{"compound": "RuTaP2", "space_group": "Pmm2, orthorhombic", "method": "PET-MAD-S 1.6 (machine-learned potential)", "cell volume per atom [Å³/atom]": 14.6}
{"compound": "CdSiSe2", "space_group": "P-6m2, hexagonal", "method": "rev-vdW-DF2", "cell volume per atom [Å³/atom]": 25.4}
{"compound": "MnTiMg2O6", "space_group": "P4/mmm, tetragonal", "method": "PET-OMat-S (machine-learned potential)", "remark": "not the ground state", "cell volume per atom [Å³/atom]": 10.9}
{"compound": "V2CN", "space_group": "P4/mmm, tetragonal", "method": "r2SCAN meta-GGA", "cell volume per atom [Å³/atom]": 8.8}